First-principles data

We ran HSE06@PBE on Zr3Si3N8 (R-3m) and found that its calculated direct gap Eg,dir is 2.910 eV.
When Sr2BaO3 (P-3m1) (P-3m1 site ordering, fraction of unlike pairs = 33%) is calculated with PBEsol, the lattice parameter a is 3.707 angstrom, the c-axis lattice parameter is 9.131 angstrom, the calculated density is 5.511 g/cc and the mean distance to the closest neighbouring atom is 2.609 angstrom.
We ran PBE on a sheet of WMoO6 (+0.5% uniaxial strain along a shortest lattice vector) and found that its lattice parameter a is 3.733 angstrom, its lattice parameter b is 3.845 angstrom, its mean distance to the closest neighbouring atom is 1.786 angstrom, its geometric thickness (center to center of the outermost atoms) is 6.434 angstrom, its distance from oxygen to the closest atom in its first coordination shell is 1.678 angstrom and its maximum first-shell O–neighbour separation r_max is 2.035 angstrom.
When GaIn3Ag3Sb (Pm) is calculated with PET-MAD-S 1.6 (machine-learned potential), the formation energy is 0.05 eV per atom.
We ran mBJ on ordered Cd0.2Zn0.8S0.8Se0.2 (R3m) and found that its me* is 0.27 m0.
We ran r2SCAN on Al2ScN3 (P6_3mc) (+2.25% [1-100]/[11-20] shear strain) and found that its elastic strain energy is 1.808 meV per atom and its shear component of the stress tensor is 2.204 GPa.
When Al2InYN4 (C2/m) is calculated with PBEsol, the me* is 0.49 m0.
When SiC7 (P-43m) (+0.8% (001) biaxial strain) is calculated with PBEsol, the elastic strain energy is 2.028 meV per atom and the mean in-plane stress σ∥ (positive = tensile) is 6.347 GPa.
In experiments on YScO3 (phase not stated), the band gap is 5.8 eV (film, co-sputtered on Ge). We ran vdW-DF-cx on YScO3 (P6_3/mmc) and found that its calculated E_gap is 3.32 eV.
When AgCo6W3Nb3 (Cm) (+2.25% [010]/[001] shear strain) is calculated with r2SCAN, the mean density of states in a window of roughly ±0.4 eV centred on EF is 1.014 states/eV per atom, the elastic strain energy is 2.104 meV per atom and the shear component of the stress tensor is 2.217 GPa.
We ran PET-OMat-S (machine-learned potential) on Al2NP (P3m1) and found that its Hill shear modulus is 58.82 GPa, its Hill Young's modulus EH is 150.4 GPa, its C11 is 182.3 GPa, its C12 is 61.65 GPa, its C13 is 76.60 GPa and its C33 is 239.5 GPa.
When ordered Ga0.5Al0.5As (Cm) (uniaxial [100] strain of +1.5%) is calculated with PBEsol, the lattice parameter a is 26.75 angstrom, the lattice parameter b is 4.013 angstrom, the c-axis lattice parameter is 6.944 angstrom, the calculated density is 4.411 g/cc, the mean distance to the closest neighbouring atom is 2.464 angstrom and the distance from gallium to the closest atom in its first coordination shell is 2.467 angstrom.
We ran GLLB-SC on ordered Ba0.5Ca0.5TiO3 (P4/mmm) ((110) biaxial strain, ε∥ = +4.5%, ε⊥ = 0) and found that its directional harmonic mean hole mass ⟨1/mh*⟩⁻¹ is 1.421 m0.
We ran PBEsol on ordered Ga0.875Al0.125P (P3m1) and found that its calculated direct gap Eg,dir is 1.345 eV.
We ran PBE on Nb5C2N3 (R-3m) (remark: doubtful) and found that its mean density of states in a window of roughly ±0.2 eV centred on EF is 0.405 states/eV per atom.
We ran PBE+U on TiCoTlO4 (Pnma) and found that its highest spin magnetic moment among all atomic sites is 2.740 μ_B.
We ran PBEsol on NiAs-type BaO (uniaxial [1-100] strain of -0.8%) and found that its cell volume per atom is 19.8 Å^3/atom.
We ran PBE on NiCo2Fe3 (P2/m) ((100) biaxial strain, ε∥ = +2%, ε⊥ = 0) and found that its mean distance to the closest neighbouring atom is 2.471 angstrom, its distance from cobalt to the closest atom in its first coordination shell is 2.454 angstrom and its maximum first-shell Co–neighbour separation r_max is 2.981 angstrom.
We ran PBEsol on a freestanding sheet of SnSO4 and found that its E_vac − E_CBM is 3.65 eV.
When Mo2Ta (I4/mmm) is calculated with PBEsol, the cell volume per atom is 16.0 Å^3/atom.
In experiments on unstrained Ga0.5In0.5Sb (alloy, F-43m), the band gap is 0.34 eV. When InGaSb2 (P3m1) (+5.4% shear strain between [1-100] and [0001]) is calculated with LDA, the calculated E_gap is 0.00 eV.
We ran r2SCAN on Ta3C2Si (P6_3/mmc) ((0001) biaxial strain, ε∥ = -1.5%, ε⊥ = 0) and found that its mean density of states in a window of roughly ±0.4 eV centred on EF is 0.418 states/eV per atom, its elastic strain energy is 10.28 meV per atom and its mean in-plane stress σ∥ (positive = tensile) is -9.149 GPa.
When HfSrO3 (Amm2) (under 10 GPa) is calculated with r2SCAN (remark: doubtful: it includes the strain energy of another functional's geometry), the ΔH relative to R3m is -0.24 meV per atom.
When Hf3GeO8 (C2/m) is calculated with PBE, the calculated density is 8.524 g/cc, the mean distance to the closest neighbouring atom is 1.996 angstrom, the lattice parameter a is 9.481 angstrom, the lattice parameter b is 6.326 angstrom, the c-axis lattice parameter is 4.782 angstrom and the β (conventional cell) is 90.22 deg.